DFT results

| compound | symmetry | case | theory | remark | result |
|---|---|---|---|---|---|
| RhSi | Pnma | Ge migration by the vacancy mechanism, on Si's site, paired with a vacancy of Si, axes b < a < c | PBEsol on r2SCAN geometries | not checked against measurements; activation energies built on it missed their lab check | migration barrier Em (∥ [010]) 1.05 eV; upper limit on the migration energy for diffusion in all three dimensions 2.14 eV; highest saddle-point energy for solute jumps, relative to the most stable solute–vacancy pair 1.05 eV |
| (0001)-oriented wurtzite Al0.67Sc0.33N between short-circuited titanium-terminated TiN(111) electrodes | - | 8 cation planes thick, ordered alloy with zigzag chains of the rarer cation, rock-salt TiN strained to fit the film, single domain, with Al in place of the metal of the electrode's first plane at its top interface, polarized away from the top interface | TASK on r2SCAN+rVV10 geometries | not checked against measurements; the electrode is strained by up to 5.6%; an interface reacted | electric field across the film thickness (negative when opposing the polarisation) 6.6 MV/cm |
| amorphous mixed oxide of indium, gallium and zinc in the atomic proportions 1:4:1 | - | O atom (bonded to 3 Ga; to 1 In and 3 Ga without the defect; 3.03 Å from the defect) at an O vacancy (charge 0; the missing O was bonded to 3 In and 1 Ga; nearest metals Ga at 1.6 Å, In at 1.8 Å, In at 2.6 Å, In at 2.7 Å and Ga at 3.2 Å) | DFT (r2SCAN) | such values missed their lab check; a learned potential made the glass | ¹⁷O quadrupole coupling constant (C_Q) 3.40 MHz; asymmetry ηQ of the quadrupole coupling tensor 0.52 |
| the reaction CH2NH2* → CH2NH* + H* on Ni2Al3(10-11) | - | - | non-spin-polarized r2SCAN+rVV10//rev-vdW-DF2 | the same calculation in rev-vdW-DF2 missed its lab check; these minima needn't be the lowest | forward reaction barrier relative to the local minimum directly before the TS 1.204 eV; reverse reaction barrier, Eb,rev, from the minimum reached by downhill relaxation from the TS to the product side 0.825 eV |
| 4H-carborundum | P6_3mc, hexagonal | Cl_C–V_C complex, 4H polytype, charge +3, on the C site with 4 Si at 1.89 Å and the C site with 4 Si at 1.88 to 1.90 Å, atom: Si with 2 C at 1.91 Å and 1 Si at 2.33 Å, 1.4 Å from the defect | HSE06 ΔSCF on r2SCAN geometries | such values missed their lab check; the frozen core may make Si's shifts 10 to 20% too large | Si 2p core-level shift relative to the same site in the perfect crystal 0.87 eV; Si 2p core-level shift with respect to the site-averaged pristine bulk value 0.89 eV |
| amorphous ternary oxide containing gallium and zinc in a mole ratio of 1 to 5 | - | O atom (neighbours Zn at 1.90 Å (which has 3 O), Zn at 1.92 Å (3 O), Zn at 1.97 Å (4 O), Zn at 2.08 Å (4 O); 2.61 Å from the defect) at an O vacancy (charge +2; the missing O was bonded to 1 Ga and 3 Zn; nearest metals Zn at 2.3 Å, Zn at 2.4 Å, Ga at 2.7 Å, Zn at 2.7 Å and Zn at 3.2 Å) | r2SCAN with half a core hole | such values missed their lab check; a learned potential made the glass | O K-edge XANES onset shift (same atom, with defect minus without) 0.16 eV; shift in the center of gravity of the O K-edge absorption relative to the same atom without the defect -0.23 eV |
| arsenic-doped Si3Ge (P-4m2) containing 3.8×10²⁰ cm⁻³ of substitutional As_Si (1.04% of that sublattice) | - | ordered alloy, charge-neutral dopants repeated periodically, Si_2Ge_2-coordinated site, cell at the pristine-host r2SCAN lattice, site symmetry mm2 (C2v), spin-orbit omitted | LAK on r2SCAN geometries | the same calculation in HSE06 missed its lab check; another form is close in energy, and other methods may prefer it | theoretical ΔEg on doping (host-like band edges) -0.006 eV |
| Ge–Si bond cleavage in GeH2(SiH3)-SiH3 (a cluster model of SiGe) by F⁻ in aqueous solution | - | cluster-continuum, 1 added explicit waters, etchant at 1 M, direct pathway without adduct intermediate | ωB97M-V/SMD//B3LYP-D4 | this method missed its lab check; with so few waters the barrier may be far off; ωB97M-V's barriers for Ge and SiGe are far above those from measured etch rates | largest free energy barrier at 25 °C measured from the reactants or any preceding minimum 134.0 kJ/mol; log10 of the reaction rate per bond in 1/s from the Eyring equation at 25 °C with 1 M etchant -10.7; base-10 logarithm of the second-order rate constant per bond in L/(mol·s) from the Eyring equation at 25 °C and infinite dilution -10.7 |
| encounter complex in the gas-phase protolytic reaction of CoCl2 with CH3OH yielding Co(CH3O)Cl and HCl | - | on the quartet potential energy surface | PW6B95-D3(BJ)//ωB97X-D3(BJ) | not checked against measurements | relative enthalpy ΔH at 298 K (isolated reactants taken as zero) -85.5 kJ/mol |
| polar orthorhombic (Pca21) Hf0.5Zr0.5O2 with Mg on 6.25% of the cation sites and compensating vacancies on 3.12% of the O sites | - | (111) film at -2% biaxial strain, one quasi-random Hf15Zr15Mg2O62 cell | r2SCAN+rVV10 | - | average Bader charge per Mg atom 1.77 e; average Bader charge per Hf atom 2.72 e; average Bader charge per Zr atom 2.68 e; average Bader charge per O atom -1.36 e |
| C(CH2CH3)(SiH2)CHCHCHCH ring adsorbed on Co/Si-terminated CoSi2(110) | - | - | rev-vdW-DF2 | this method missed its lab check | E_form (ref. CH4(g), SiH4(g), H2(g)) 5.32 eV |
| the reaction SiCH3* + H* → CH4* + Si* on Ni/Si-terminated NiSi(010) (axes b < a < c) | - | - | optB88-vdW//rev-vdW-DF2 | not checked against measurements | ΔE_rxn (species adsorbed separately) 0.59 eV |
| homogeneous gas-phase protolytic reaction between Si(CH3)3(NH2) and NH3 producing Si(CH3)2(NH2)2 and CH4 | - | - | ωB97M-V//ωB97X-D3(BJ) | - | Eckart-barrier tunneling enhancement factor at the highest saddle point at 100 °C 1.9; Eckart-barrier tunneling enhancement factor at the highest saddle point at 200 °C 1.5; Eckart-barrier tunneling enhancement factor at the highest saddle point at 300 °C 1.3; Eckart-barrier tunneling enhancement factor at the highest saddle point at 400 °C 1.2 |
| low-density a-InGaZnO4 (5.24 g/cm³) with interstitial O | - | site hosting a peroxide anion at net defect charge 0, cation–O distances 1.89 Å (Ga) and 2.11 Å (Zn) for one atom, 1.93 Å (Ga) and 2.18 Å (Zn) for the other, electron chemical potential at the CBM, ½O2 reference state | hybrid DFT (HSE06) | a learned potential made the glass; not checked against measurements, and a related check on crystals missed; one site in one model; includes a lasting rearrangement of the glass | defect formation energy, q = -2 -1.50 eV |
| C on O's site with added H near the interface of amorphous Al2O3 on amorphous InGaZnO4 | - | 1.2 Å into the amorphous InGaZnO4 from interface 1 | hybrid DFT (HSE06) | one site in one model; the passivant doesn't stay bonded at the defect; its depth differs with its charge | integrated spin density in charge state +5 0.00 Bohr magnetons |
| Al4Sb3As | P-43m | interstitial Zn, an ordered alloy | r2SCAN+rVV10 | the spin is unsure; a lower state may be missing | unpaired-spin count for q = +2 0.0; unpaired-spin count for q = +1 1; unpaired-spin count for q = 0 0.0; on-site magnetic moment of Zn in the +1 charge state, integrated over the PAW sphere 0.20 Bohr magnetons |
| C-doped AlAs (F-43m, 3.4×10²⁰ cm⁻³, 1.56% of Al sites substituted) | - | regularly spaced neutral dopants, constrained to the pristine r2SCAN cell, no SO coupling | DFT (r2SCAN) | not checked against measurements | net magnetisation per impurity atom 0.65 Bohr magnetons; local spin moment m_C 0.10 Bohr magnetons; magnetic moment μNN on the neighbors of C 0.12 Bohr magnetons |
| parallel bilayer of MoSi2N4 sliding from AbBcBbA BcCaCcB to AbBcBbA CaAbAaC stacking | - | under 4 GPa of vertical compressive stress, atomic planes lettered upward, capitals mark anions | rev-vdW-DF2 | not checked against measurements; this method probably binds layers somewhat too strongly | activation energy for interlayer sliding 25.17 meV per unit cell; sliding energy barrier per unit area 3.447 meV/Å^2 |
| monoclinic HfO2(001) hydroxylated to 7.6 bridged OH groups/nm² | - | surface Hf atom (bonded to 6 O, and to O of the adsorbate; 1.1 Å below the adsorbate-free surface's top heavy atom) beside intact adsorbed HCOOH, θ = 0.95 nm⁻² | PBEsol ΔSCF on r2SCAN+rVV10 geometries | its lab check passed, but had no case like this; at best metastable, as a reacted form is lower; less sure for a transition metal in a compound | Hf 4f7/2 relative binding energy (substrate line set to zero) 0.10 eV |
| aqueous-phase reaction of HF, aided by H3O⁺, with the silicon nitride model compound SiF3-NHSi(NH2)3 to break the Si–N bond | - | 1 M pre-complexed etchant, +3 explicit H2O, associative route | ωB97M-V/C-PCM//B3LYP-D4 | this method missed its lab check; in ωB97M-V/SMD it lies below a neighboring minimum, so is no barrier from that side | Gibbs free energy of the fourth transition state (H transfer) relative to the separated reactants at 25 °C -88.2 kJ/mol |
| transition state of the gas-phase protolysis Ru(Me-amd)2(CO)2 + HI → Ru(Me-amd)I(CO)2 + HMe-amd | - | singlet path, step 2 of 2; HMe-amd: N,N'-dimethylacetamidine, Me-amd: N,N'-dimethylacetamidinate | ωB97X-D3(BJ) | - | imaginary frequency magnitude 98 1/cm; net Hirshfeld charge on the first reactant moiety 0.45 e |
| Ni2Si | Pnma | Y migration by the vacancy mechanism, on Ni's site, paired with a vacancy of Ni, axes b < a < c, rich limits set by the pure elements or spontaneous vacancies, ignoring other compounds | PBEsol on r2SCAN geometries | the same calculation in r2SCAN missed its lab check; an upper bound; diffusion in real samples may be far faster | Q with thermal equilibrium vacancies (Ni-rich limit) 2.32 eV; Q with thermal equilibrium vacancies (Si-rich limit) 1.38 eV |
| β-Si3N4(0001) with 6.0 NH2 and 6.0 NH per nm² | - | reaction N-AlMe(NH2)* + NH3 → N-Al(NH2)2* + CH4 (co-reactant's ligand exchange; following N-H* + AlMe3 → N-AlMe2* + CH4 and then N-AlMe2* + NH3 → N-AlMe(NH2)* + CH4; the grafted Al is bonded to one N and two NH2 of the surface), 1.50 nm² cell | r2SCAN+rVV10 | - | equilibrium length of the product's newly created Al-N bond 1.85 Å; equilibrium length of the product's newly created H-N bond 1.02 Å |
| Mn-decorated (0001) Σ7 twist GB in HCP Ru | - | dopant on Ru site, 0.75 dopant atoms/nm² | PBEsol + Landauer transport | the same calculation in r2SCAN missed its lab check on pure metals' clean boundaries; what a magnetic solute adds depends strongly on the functional; may not be converged | RA_↑ 1.27 fΩ m²; specific resistance of the spin-down channel 1.30 fΩ m² |